Calculated properties

Compound & Space group & System & Theory & Remark & Result \\
\hline
C1 Ge8 Si3 & P3m1 & - & DFT-r2SCAN & - & density of states within about 0.4 eV of the Fermi level 0.082 states/eV per atom \\
Ag2 Al5 & C2/m & - & EAM (force field) & - & bulk modulus 98 GPa \\
H2 Kr1 & P4_2/mnm & - & rVV10 & - & mean electron effective mass 0.70 electron masses \\
Al4 Ga1 Ni1 & P4/mmm & same cell size and shape as NiAl4Si & LAK & - & density of states within about 0.2 eV of the Fermi level 0.223 states/eV per atom \\
Pd3 Zn1 & Pmmm & same cell size and shape as Rh3Zn & r2SCAN+SOC & doubtful: the average over energy may be far from the value at the Fermi level itself, and can even change the other way & density of states within about 0.2 eV of the Fermi level 0.720 states/eV per atom \\
Al1 As3 Ga3 P1 & R3m & - & DFT-PBEsol & without LO-TO splitting & highest zone-center phonon frequency 376 cm⁻¹ \\
As1 Ca2 Na1 O1 & P4/mmm & - & SOGGA & - & calculated smallest direct gap 0.795 eV \\
BaSr4O5 & C2/m & - & DFT-PBEsol & doubtful & mean electron effective mass 0.51 electron masses \\
zinc cyanamide (ZnCN2) & I-42d & under uniaxial strain of -0.5% in the [110] direction & DFT-PBEsol & - & energy relative to the unstrained cell 0.056 meV/atom; uniaxial stress, positive in tension -0.273 GPa \\
Na1 Rh1 Te2 & P-3m1 & - & PET-OMat-S (machine-learned potential) & - & lowest optical phonon at the zone centre (negative if imaginary) 104.0 cm⁻¹ \\
Cd1 S1 Se5 Zn5 & Cm & applied [001]–[010] shear of +3.6% & DFT-HSE06 & - & calculated smallest direct gap 2.351 eV \\
Ba1 O6 Si1 Te1 & P-6c2 & - & SevenNet-l3i5 (machine-learned potential) & - & formation energy -2.10 eV per atom \\